First-principles data

Q: What does rev-vdW-DF2 give for SrMgZn (space group P4/nmm, #129)?
A: The average DOS within approximately ±0.2 eV of the Fermi level is 0.691 states/eV per atom.